{"compound": "gas-phase ion-pair formation e⁻ + HfCl3(OtBu) → HfCl3⁻ + OtBu⁺ (rearranged) + e⁻", "method": "PBE0-D3(BJ)//ωB97X-D3(BJ)", "remark": "not checked against measurements", "thermodynamic threshold energy at 0 K [eV]": 10.08}